the gas-phase dissociation Ru(CO)(PH3) → Ru(PH3) + CO
functional: ωB97M-V//ωB97X-D3(BJ)
remark: not checked against measurements; a ground state's spin is unsure; a species has a lower, rearranged form
bond dissociation energy at 0 K: 1.87 eV

the gas-phase dissociation Ge2 → Ge + Ge, parent molecule: digermanium
functional: r2SCAN-D4//ωB97X-D3(BJ)
remark: not checked against measurements; an atom's spin-orbit lowering may be too small
bond dissociation energy at 0 K: 2.96 eV

bond scission in a free Ir(CO)3(NO) molecule to form Ir(CO)3 and NO
functional: PBE0-D3(BJ)//ωB97X-D3(BJ)
remark: not checked against measurements
bond dissociation energy at 0 K: 2.03 eV

bond scission in a free Fe(CO)2 molecule to form Fe(CO) and CO
functional: CCSD(T)//ωB97X-D3(BJ)
remark: not checked against measurements; some of this molecule's thresholds have a large triples correction; spin-contaminated; a ground state's spin is unsure
bond dissociation energy at 0 K: 1.65 eV

gas-phase dissociation BCl3(NHMe2) → BCl2(NHMe2) + Cl
functional: B2GP-PLYP-D3(BJ)//ωB97X-D3(BJ)
remark: not checked against measurements
bond dissociation energy at 0 K: 4.91 eV

the gas-phase dissociation GeCl2(PH3) → GeCl(PH3) + Cl
functional: PBE0-D3(BJ)//ωB97X-D3(BJ)
remark: not checked against measurements
bond dissociation energy at 0 K: 3.88 eV

gas-phase dissociation tBuNHNH2 → (CH3)3CNNH2 + H, parent molecule: tert-butylhydrazine
functional: B2GP-PLYP-D3(BJ)//ωB97X-D3(BJ)
remark: not checked against measurements
bond dissociation energy at 0 K: 3.30 eV

gas-phase dissociation InMeCl2 → InCl2 + CH3
functional: ωB97M-V//ωB97X-D3(BJ)
remark: not checked against measurements
bond dissociation energy at 0 K: 2.71 eV

gas-phase dissociation InCl2(NEt2) → InCl(NEt2) + Cl
functional: r2SCAN-D4//ωB97X-D3(BJ)
remark: not checked against measurements
bond dissociation energy at 0 K: 3.56 eV

bond scission in a free Si(NCO)3 molecule to form Si(NCO)2 and NCO
functional: B2GP-PLYP-D3(BJ)//ωB97X-D3(BJ)
remark: not checked against measurements
bond dissociation energy at 0 K: 3.41 eV

the gas-phase dissociation ZnEt2(OH2) → ZnEt2 + H2O
functional: PBE0-D3(BJ)//ωB97X-D3(BJ)
remark: not checked against measurements
bond dissociation energy at 0 K: 0.19 eV

gas-phase dissociation SbH2(iPr) → SbH2 + iPr
functional: PBE0-D3(BJ)//ωB97X-D3(BJ)
remark: not checked against measurements
bond dissociation energy at 0 K: 2.04 eV

gas-phase dissociation MoO2(Me-amd)2 → MoO(Me-amd)2 + O, Me-amd: N,N'-dimethylacetamidinato
functional: ωB97M-V//ωB97X-D3(BJ)
remark: not checked against measurements
bond dissociation energy at 0 K: 4.80 eV

the gas-phase dissociation HfCpBr2 → HfBr2 + Cp
functional: r2SCAN-D4//ωB97X-D3(BJ)
remark: not checked against measurements
bond dissociation energy at 0 K: 4.72 eV

gas-phase dissociation ZnH(OiPr) → ZnH + OiPr
functional: r2SCAN-D4//ωB97X-D3(BJ)
remark: not checked against measurements
bond dissociation energy at 0 K: 3.62 eV

cleavage of the SbOCl2–Cl bond in gas-phase SbOCl3
functional: r2SCAN-D4//ωB97X-D3(BJ)
remark: not checked against measurements
bond dissociation energy at 0 K: 2.63 eV